First-principles data

Task: estimate the r2SCAN+U result for Ca2Fe3Sb(PO4)6 (space group #146).
Answer: density 3.35 g/cm³ and energy above competing phases 9 meV/atom

Q: What does Boltzmann equation in r2SCAN+U give for tungsten oxide (W2O5) (space group #32) (temperature: 300) (remark: without scattering by spins)?
A: The mean lattice thermal conductivity at 300 K by the Boltzmann equation in r2SCAN+U is 13.07 W/(m K), the lattice thermal conductivity in r2SCAN+U at 300 K in the worst direction is 11.92 W/(m K) and the ratio of the lattice thermal conductivity in r2SCAN+U at 300 K in the best direction to that in the worst is 1.3.

Task: estimate the Boltzmann equation in the hybrid HSE06 result for Be2GeS4 (space group #121) (temperature: 300, grain: 20).
Answer: mean lattice thermal conductivity at 300 K by the Boltzmann equation in HSE06 26.42 W/(m K), lattice thermal conductivity in its worst direction at 300 K by the Boltzmann equation in HSE06 22.89 W/(m K), ratio of the best direction's lattice thermal conductivity to the worst's at 300 K by the Boltzmann equation in HSE06 1.46, mean width of the phonons, as a share of their frequency, at 300 K by the Boltzmann equation in HSE06 0.60 %, share of the lattice thermal conductivity that is tunnelling between modes at 300 K by the Boltzmann equation in HSE06 0.00 % and mean lattice thermal conductivity in HSE06 at 300 K in grains of 20 nm 5.2 W/(m K)

Task: estimate the r2SCAN, without spin-orbit coupling, averaged at 300 K, over all directions result for lead sulfide (PbS) (space group #130).
Answer: mean hole mass 0.41 mₑ
When PbS (Fm-3m) is measured, the hole mass is 0.1 m_e.

Q: What does DFT-r2SCAN give for the (010) surface of CeHf7O16 (space group P1) (remark: may be polar)?
A: The surface energy is 1.46 J/m2.

Task: estimate the HSEsol result for silver gold iodide (AgAuI2) (space group #72).
Answer: volume 36.1 Å³/atom

Q: What does DFT-r2SCAN give for Ba2Te7O16(20-1) surface (space group #5)?
A: The ionization energy is 6.18 eV.

Task: estimate the Boltzmann equation in PET-MAD, on a structure that the potential relaxed and DFT didn't result for calcium cobalt oxide (CaCo2O4) (space group #10) (temperature: 300).
Answer: share of the lattice thermal conductivity that is tunnelling between modes at 300 K by the Boltzmann equation in a learned potential 0.78 %, share of the heat-carrying phonons' scattering that is by four-phonon collisions at 300 K by the Boltzmann equation in a learned potential 3.8 %, free path beyond which half of the heat is carried at 300 K by the Boltzmann equation in a learned potential 24.7 nm, lattice thermal conductivity along a at 300 K by the Boltzmann equation in a learned potential 26.58 W/(m K), lattice thermal conductivity along b at 300 K by the Boltzmann equation in a learned potential 32.68 W/(m K) and lattice thermal conductivity along c at 300 K by the Boltzmann equation in a learned potential 12.30 W/(m K)

Task: estimate the the Boltzmann equation for a metal (r2SCAN, scaled by Ziman's formula, with PBEsol's spin-orbit correction) result for hafnium titanium aluminum boride (HfTi2AlB8) (space group #191) (spin-orbit: if heavy).
Answer: phonon-limited resistivity at 77 K by Ziman's formula in r2SCAN, with any correction for spin-orbit coupling 0.51 μΩ cm

Task: estimate the r2SCAN+rVV10 result for potassium vanadium oxide (K3VO4) (space group #62).
Answer: energy of formation -2.40 eV/atom

Task: estimate the DFT-r2SCAN result for hafnium zirconium nitride (HfZrN2) (space group #194).
Answer: energy of formation -1.97 eV/atom

Task: estimate the DFT-r2SCAN result for lanthanum nickel arsenide (LaNi2As2) (space group #139).
Answer: volume 17.4 Å³/atom